Simulation summary

crystal & symmetry & system & theory & remark & result \\
\hline
α-cristobalite SiO$_2$(101) with 4.9 single Si-OH groups per nm² & - & reaction O-Ni(iPr-amd)* + H2 → O-NiH* + HiPr-amd (co-reactant's ligand exchange; following O-H* + Ni(iPr-amd)2 → O-Ni(iPr-amd)* + HiPr-amd; the grafted Ni is bonded to one O and one OH of the surface; iPr-amd = N,N'-diisopropylacetamidinato), slab model with a 1.63 nm² lateral cell & r2SCAN+rVV10 & this method missed its lab check on barriers; a spin crossing wasn't calculated; the reference surface isn't in its lowest form; the reference surface relaxed to a lower form; the saddle may be that of another motion; the surface has already gained unpaired spins & activation barrier (from the adsorbed state) 0.86 eV \\
ZB indium(III) phosphide & - & vacancy–C complex (V$_{P}$–C$_{P}$), charge state 0 & r2SCAN & such values missed their lab check, which had only other elements; one k-point can split like atoms by about 0.3 eV & initial-state In 3d binding-energy shift from the perfect crystal (one atom 4.0 Å from the defect's centre) 0.46 eV; initial-state In 3d binding-energy shift from the perfect crystal (one atom 4.2 Å from the defect's centre) -0.17 eV; initial-state P 2p binding-energy shift from the perfect crystal (one atom 4.7 Å from the defect's centre) 0.19 eV; initial-state P 2p binding-energy shift from the perfect crystal (one atom 5.3 Å from the defect's centre) 0.12 eV; initial-state P 2p binding-energy shift from the perfect crystal (mean over 4 atoms 5.4 Å from the defect's centre) -0.08 eV; initial-state P 2p binding-energy shift from the perfect crystal (one atom 5.5 Å from the defect's centre) -0.02 eV \\
beta-gallia & C2/m, no. 12 & Be-on-Ga substitution, Ga tetrahedral site, q = +1, defect density 1e20 cm⁻³, without phonon–carrier scattering, orientation-averaged & PBEsol (partly with r2SCAN force constants) + T-matrix and Boltzmann transport & the same calculation in r2SCAN missed its lab check on dopants that give free carriers; the defect's scattering is probably a little low & lattice thermal conductivity at 300 K (free paths limited by boundaries to 20 nm) 4.82 W/(m K); lattice thermal conductivity at 300 K (free paths limited by boundaries to 100 nm) 7.27 W/(m K); lattice thermal conductivity at 300 K (free paths limited by boundaries to 1000 nm) 10.6 W/(m K) \\
CH$_2$CCH(CH$_2$)O(ads) on Rh(100) & - & - & RPBE//rev-vdW-DF2 & the same calculation in rev-vdW-DF2 missed its lab check & formation energy (against CH4(g), H2O(g) and H2(g)) 5.84 eV \\
amorphous Hf2Si2O5N2 & - & reaction Si-O + HBr → Si-Br + H-O of one molecule with one Si-O bond, at one 1.61 Å bond picked for a low transition state, with the attacked Si bonded to 3 O and 1 N, and the leaving O to 2 Si at an angle of 176° to the bond & transition-state theory on r2SCAN+rVV10 & not checked against measurements; a learned potential made the glass; other bonds change too; may be several orders of magnitude too high; the search is unsure in glasses with a metal; includes the molecule's move from another atom, where it may react more easily; the attacked bond doesn't fully break; no tunnelling or back reaction & log10 of the rate constant in s⁻¹ (once the molecule is beside the bond, 25 °C) 2.9 \\
AlN(10$\bar{1}$0) surface with one terminal Al-F bond per top-layer Al and one terminal N-H bond per top-layer N & - & etch step *Al + *NH2 + HCl(g) → *Al-Cl + NH3(g) (HCl turning NH2 into NH3; once the site has reacted with 1 HCl), simulation box with 0.93 nm² in-plane area & HSE06-D3(BJ)//r2SCAN+rVV10 & not checked against measurements; includes a rearrangement after desorption; includes the relief of any strain from the step before & desorption energy of the gaseous product -0.20 eV \\
abstraction saddle point of the gas-phase reaction SiH$_2$I$_2$ + GeH$_3$ → SiH$_2$I + GeH$_3$I & - & doublet pathway & ωB97X-D3(BJ) & - & Si-I distance (breaking bond) 2.74 Å; Si-I Mayer bond order (breaking bond) 0.62; Ge-I distance (forming bond) 2.65 Å; Ge-I Mayer bond order (forming bond) 0.77 \\
indium at the coincidence interface joining Ru(0001) to β-Si$_3$N$_4$(0001) & - & solute coverage 1 atom per 1.58 nm², 25:3 coincidence cell, 30° rotation, Si$_3$N$_4$ strained 2.6% and 2.6% & r2SCAN & not checked against measurements; an idealized interface, with no sites tried inside the Si3N4; may not be fully relaxed; the fracture surfaces are metastable; includes a transfer of charge that parted faces wouldn't have & free-surface segregation energy from a substitutional site in bulk Ru (negative if bound) (solute on the Si3N4 fracture surface) -1.48 eV \\